DFT results

ordered CdS0.5Te0.5 in R3m, R3m ordering, 12% unlike pairs; DFT (r2SCAN); relative energy vs. the R3m ordering with 25% heteroatomic pairs: -1.924 meV atom⁻¹
C2SiTi in R3m, R3m ordering, 12% unlike pairs; DFT-PBEsol; relative energy vs. the R3m ordering with 25% heteroatomic pairs: -20.28 meV atom⁻¹